{"compound": "low-density amorphous InGaZnO4 (5.53 g/cm³)", "system": "O atom (neighbours Ga at 1.91 Å (which has 5 O), Zn at 1.92 Å (4 O), In at 2.13 Å (5 O)), undefected host, quenched structure no. 2, broadening width 1 eV, energies corrected to reproduce the experimental peak in ZnO", "method": "r²SCAN with a full core hole", "remark": "not checked against measurements; a learned potential made the glass", "O K-edge absorption intensity at the top of peak 1 of 4 (as a cross section) [Mb]": 0.92, "peak absorption cross section at the oxygen K edge (2nd peak out of 4) [Mb]": 0.72, "photoabsorption cross-section σ at the 3rd of 4 O K-edge peaks [Mb]": 0.64, "maximum cross-section of the 4th of 4 peaks in the O K-edge absorption spectrum [Mb]": 0.60}